DFT results

We ran PBE0 on Sn substituting for As in Ca2AsI (P3m1) (25% Sn) and found that its theoretical largest eigenvalue gap in the neighborhood of the Fermi level is 0.961 eV, its theoretical energy separation between the highest filled and lowest empty states is 0.000 eV, its total spin magnetic moment of the cell is 1 μ_B and its largest atomic spin magnetic moment is 0.426 μ_B.

When monoclinic ordered Sn0.5Ge0.5S0.375Se0.625 (Pm) is calculated with vdW-DF3-opt1, the theoretical largest eigenvalue gap in the neighborhood of the Fermi level is 0.727 eV and the theoretical energy separation between the highest filled and lowest empty states is 0.727 eV.

When monoclinic yttrium pyrosilicate (Y2Si2O7) (P2_1/m) is calculated with DSH, the theoretical largest eigenvalue gap in the neighborhood of the Fermi level is 8.993 eV and the theoretical energy separation between the highest filled and lowest empty states is 8.993 eV.

Experimentally, undoped MgWO4 (wolframite, P2/c) has a band gap of 4.06 eV (direct, optical absorption). We ran vdW-DF-cx on Sc_Mg in monoclinic magnesium tungsten oxide (on 1 of 4 sublattice sites) and found that its theoretical largest eigenvalue gap in the neighborhood of the Fermi level is 3.272 eV and its theoretical energy separation between the highest filled and lowest empty states is 0.000 eV.

When trigonal Ga3Se2S (P3m1) is calculated with DD-RSH-CAM, the theoretical largest eigenvalue gap in the neighborhood of the Fermi level is 2.296 eV and the theoretical energy separation between the highest filled and lowest empty states is 2.296 eV.

Measurements on Ge0.2Si0.8 (alloy, amorphous) find an optical gap of 1.62 eV (film, hydrogenated (a-Si1-xGex:H), glow discharge). We ran HSE06 on tetragonal ordered Ge0.2Si0.8 (I-4m2) and found that its theoretical largest eigenvalue gap in the neighborhood of the Fermi level is 1.165 eV and its theoretical energy separation between the highest filled and lowest empty states is 1.165 eV.

When Cd_Mg (q = 0) (next to 3 S and 1 Se) in trigonal Cd3Mg3S2Se4 (P3m1) (36-atom supercell) is calculated with r²SCAN, the theoretical largest eigenvalue gap in the neighborhood of the Fermi level is 1.605 eV and the theoretical energy separation between the highest filled and lowest empty states is 1.605 eV.

Experiment gives undoped AgInSe2 (chalcopyrite, I-42d) a band gap of 1.24 eV (300 K). We ran r²SCAN on Tl_In in chalcopyrite silver indium diselenide (on 1 of 8 sublattice sites) and found that its theoretical largest eigenvalue gap in the neighborhood of the Fermi level is 0.223 eV and its theoretical energy separation between the highest filled and lowest empty states is 0.223 eV.